Calculated properties

r²SCAN run on NbP2 (niobium diphosphide) (space group C2/m) finished: volume per atom = 16.1 Å3/atom
r²SCAN run on CsGa4O(OH)3F8 (space group Cm) finished: volume per atom = 13.2 Å3/atom
r²SCAN run on BaGd2O4 (space group Pnma), (302) surface finished: surface energy per unit area = 1.04 J/m^2
r²SCAN+U run on Li2Ni3O2F4 (space group C2/m) finished: volume per atom = 9.8 Å3/atom
r²SCAN run on tetragonal BaNi2As2, (105) face, no spin finished: E_vac − E_F = 2.95 eV
r²SCAN+rVV10 run on Ta28HgTe4Se4 (space group Cmcm) finished: volume per atom = 19.9 Å3/atom
HSE run on K2InNbO5 (space group Ima2) finished: calculated bandgap energy = 4.46 eV
r²SCAN run on europium gallium oxide Eu3GaO (space group Imma), (110) face finished: surface energy per unit area = 0.93 J/m^2